Calculated properties

* Ti3CTe [P4/nmm]: r²SCAN+rVV10 formation energy -0.52 eV/atom